Calculated properties

According to r²SCAN, monoclinic Hf5C4O(31-2) (C2/m) has a surface formation energy of 1.8 J m-2.
At the r²SCAN level, triclinic Sr4SnN4(011) (P-1) shows a surface formation energy of 0.9 J m-2.